Simulation summary

| crystal | symmetry | method | formation energy from the elements [eV/atom] |
|---|---|---|---|
| Nb2 Ta2 Zr1 | C2/m, no. 12 | r²SCAN | 0.07 |
| Co3 Mo1 Si4 | R3, no. 146 | RPA@r²SCAN | -0.28 |